At the r²SCAN level, Mn3O5(OH) (Pnma) shows a modulus of rigidity (G) of 55 GPa and an elastic modulus (E) of 146 GPa.
At the r²SCAN+U+rVV10 level, rubidium manganese bromide (RbMnBr3) (P6_3cm) shows a modulus of rigidity (G) of 7 GPa and an elastic modulus (E) of 18 GPa.
At the r²SCAN level, zinc-blende beryllia shows a modulus of rigidity (G) of 166 GPa and an elastic modulus (E) of 399 GPa. As measured, BeO (P63mc) has a Young's modulus of 345 GPa. As measured, BeO (bromellite, P63mc) has a shear modulus of 162 GPa (298 K).
According to r²SCAN+U, iron oxide (Fe11O12) (P-1) has a modulus of rigidity (G) of 68 GPa and an elastic modulus (E) of 180 GPa.
At the r²SCAN level, lutetium manganese germanide (LuMn6Ge6) (P6/mmm) shows a modulus of rigidity (G) of 99 GPa and an elastic modulus (E) of 240 GPa.
At the r²SCAN level, the Y-Mg-Rh compound Y3MgRh4 (R-3m) shows a modulus of rigidity (G) of 45 GPa and an elastic modulus (E) of 119 GPa.
At the r²SCAN level, lutetium tantalum oxide (LuTa3O9) (P2_1/m) shows a modulus of rigidity (G) of 92 GPa and an elastic modulus (E) of 231 GPa.
According to r²SCAN, magnesium platinum fluoride (MgPtF6) (Fm-3m) has a modulus of rigidity (G) of 36 GPa and an elastic modulus (E) of 94 GPa.
According to r²SCAN, the Cu-Zn-Ga compound Cu4Zn3Ga2 (P4/mmm) has a modulus of rigidity (G) of 41 GPa and an elastic modulus (E) of 110 GPa.
At the r²SCAN level, ZnIn4P4S (R3m) shows a modulus of rigidity (G) of 33 GPa and an elastic modulus (E) of 85 GPa.
At the r²SCAN level, calcium platinum germanide (CaPtGe2) (Immm) shows a modulus of rigidity (G) of 46 GPa and an elastic modulus (E) of 119 GPa.
At the r²SCAN level, sodium zinc platinum oxide (Na2ZnPtO4) (P2/m) shows a modulus of rigidity (G) of 62 GPa and an elastic modulus (E) of 158 GPa.
According to r²SCAN, Cs2Rb4O (I4/mmm) has a modulus of rigidity (G) of 2 GPa and an elastic modulus (E) of 5 GPa.
According to r²SCAN, the Nb-Ni-Ga compound Nb2Ni3Ga (P6_3/mmc) has a modulus of rigidity (G) of 94 GPa and an elastic modulus (E) of 244 GPa.
According to r²SCAN, yttrium nickel zinc silicide (Y2NiZnSi2) (P-6m2) has a modulus of rigidity (G) of 54 GPa and an elastic modulus (E) of 136 GPa.
At the r²SCAN level, ZrNbN (P4/nmm) shows a modulus of rigidity (G) of 105 GPa and an elastic modulus (E) of 271 GPa.
At the r²SCAN level, octalithium plumbate (Li8PbO6) (R-3) shows a modulus of rigidity (G) of 56 GPa and an elastic modulus (E) of 139 GPa.
According to r²SCAN, strontium uranium nitride (Sr3UN4) (Fmm2) has a modulus of rigidity (G) of 46 GPa and an elastic modulus (E) of 118 GPa.
At the r²SCAN level, Zr3Al (I4/mmm) shows a modulus of rigidity (G) of 50 GPa and an elastic modulus (E) of 129 GPa. As measured, Zr3Al (L1_2, Pm-3m) has a Young's modulus of 135 GPa.
According to r²SCAN+rVV10, ordered Mg0.5Cd0.5Se (Pmn2_1) has a modulus of rigidity (G) of 16 GPa and an elastic modulus (E) of 43 GPa.
At the r²SCAN level, calcium indium sulfide (Ca2In2S5) (Pnma) shows a modulus of rigidity (G) of 28 GPa and an elastic modulus (E) of 72 GPa.
At the PBEsol level, the Ti-W-Ir compound Ti4WIr3 (Im-3m) shows a modulus of rigidity (G) of 57 GPa and an elastic modulus (E) of 159 GPa.
According to r²SCAN, Gd3GaO (Pnma) has a modulus of rigidity (G) of 34 GPa and an elastic modulus (E) of 91 GPa.
At the r²SCAN level, the Li-Ni-Zn compound Li2Ni3Zn4 (P-3m1) shows a modulus of rigidity (G) of 42 GPa and an elastic modulus (E) of 113 GPa.
According to r²SCAN+rVV10, barium tin arsenide (Ba4SnAs4) (P4_2/nmc) has a modulus of rigidity (G) of 19 GPa and an elastic modulus (E) of 50 GPa.
According to r²SCAN, ordered Cd0.5Zn0.5Te (I-42d) has a modulus of rigidity (G) of 19 GPa and an elastic modulus (E) of 50 GPa.
At the r²SCAN level, magnesium zirconate (MgZrO3) (R-3) shows a modulus of rigidity (G) of 77 GPa and an elastic modulus (E) of 198 GPa.
According to r²SCAN, Zn3Te2Se (Cc) has a modulus of rigidity (G) of 27 GPa and an elastic modulus (E) of 69 GPa.
At the r²SCAN level, hafnium tantalum nitride (HfTaN) (P4/nmm) shows a modulus of rigidity (G) of 123 GPa and an elastic modulus (E) of 314 GPa.
At the r²SCAN level, BaGeTeO6 (P312) shows a modulus of rigidity (G) of 50 GPa and an elastic modulus (E) of 129 GPa.
According to r²SCAN+rVV10, Cu2ZnGeTe2S2 (P2_12_12) has a modulus of rigidity (G) of 29 GPa and an elastic modulus (E) of 76 GPa.
According to r²SCAN+rVV10, niobium tetratelluride (NbTe4) (P4/mcc) has a modulus of rigidity (G) of 25 GPa and an elastic modulus (E) of 63 GPa.